First-principles data

When Zr2Ta (P6/mmm) is calculated with DFT-HSE06, the lowest zone-center optical phonon frequency (negative if imaginary) is 89.84 cm-1.
When In2SrSe4 (I422) is calculated with WC, the lowest zone-center optical phonon frequency (negative if imaginary) is 42.31 cm-1.
We ran DFT-PBEsol on RhMoP (P-62m) and found that its lowest zone-center optical phonon frequency (negative if imaginary) is 121.6 cm-1, its ρph(300 K) in the ab plane is 72.87 μΩ·cm, its phonon contribution to the c-axis resistivity at 300 K is 75.96 μΩ·cm, its e-ph coupling constant is 0.331 and its electronic mean free path ℓ at 300 K is 4.183 nm.
When Ta4Zr2C3 (P3m1) is calculated with DFT-PBEsol, the lowest zone-center optical phonon frequency (negative if imaginary) is -38.72 cm-1.
When PdNi2Al (P4/mmm) (at 2.5 GPa) is calculated with PET-OMat-S (machine-learned potential), the lowest zone-center optical phonon frequency (negative if imaginary) is 149.9 cm-1.
When CsCaP (P4/nmm) is calculated with BEEF-vdW, the lowest zone-center optical phonon frequency (negative if imaginary) is 49.58 cm-1.
When Nb2Se5 (Fdd2) is calculated with DFT-r2SCAN (remark: doubtful: this method may have relaxed the cell to another structure than the given one), the lowest zone-center optical phonon frequency (negative if imaginary) is -51.85 cm-1 and the average high-frequency dielectric constant is 7.288.
When Au2SrO2 (I41/amd) is calculated with DFT-r2SCAN, the lowest zone-center optical phonon frequency (negative if imaginary) is -97.22 cm-1.
When Ca5B3O9F (Cm) is calculated with DFT-r2SCAN, the lowest zone-center optical phonon frequency (negative if imaginary) is 35.51 cm-1, the average high-frequency dielectric constant is 2.787 and the zero-frequency electronic refractive index (directional average) is 1.669.
We ran vdW-DF2 on SrIn2F4 (I4/mmm) and found that its lowest zone-center optical phonon frequency (negative if imaginary) is 49.51 cm-1.
When Cr2WNb (Fm-3m) (with the lattice vectors of VWCr2) is calculated with DFT (LDA), the lowest zone-center optical phonon frequency (negative if imaginary) is 241.7 cm-1.
We ran PET-MAD-S 1.6+D3(BJ) (machine-learned potential) on PtSnTiS6 (P3m1) (shear strain of +1.8% between the [1-100] and [11-20] directions) and found that its lowest zone-center optical phonon frequency (negative if imaginary) is 28.04 cm-1.